Calculated properties

HSE06-D3(BJ)//r²SCAN+rVV10 gives the reaction O-[C2H6ClSi]* + Hf(NMe2)4 → O-Hf(NMe2)3* + [C2H6ClSi]NMe2 (Hf(NMe2)4 = tetrakis(dimethylamido)hafnium) at a full inhibitor layer of dichlorodimethylsilane (bound by SiMe2Cl2 + H* → SiC2H6Cl* + HCl; 3.3 per nm²) on amorphous HfO2 with 6.7 OH per nm² (1.19 nm² cell) (remark: not checked against measurements; a higher saddle may lie on the way; an unconfirmed saddle; one patch of a glass that a learned potential made) a transition-state energy (relative to the separated reactants) of 0.86 eV and an activation barrier (from the adsorbed state) of 1.64 eV.